First-principles data

| Compound | Space group | Functional | Computed band-gap energy [eV] | experimental value |
|---|---|---|---|---|
| Ca2SBr2 | R-3m | hybrid DFT (HSE06) | 4.60 | - |
| cubic Sn5In3Li3 | P-43m, cubic | r2SCAN+rVV10 | 0.00 | - |
| trigonal AgNaF2 | P3m1, trigonal | hybrid DFT (HSE06) | 3.37 | - |
| MgCo2O3 | Cmmm | hybrid DFT (HSE06) | 3.85 | - |
| CsSrBi | Pnma | HSE06 with spin-orbit coupling | 1.16 | - |
| α-silver antimony sulfide | C2/c, monoclinic | hybrid DFT (HSE06) | 2.12 | band gap = 1.7 eV (miargyrite) |
| cubic SnGaV2 | F-43m, cubic | DFT (r2SCAN) | 0.00 | - |
| tetragonal Sc2Sr3O5Se | P4/mmm, tetragonal | hybrid DFT (HSE06) | 4.22 | - |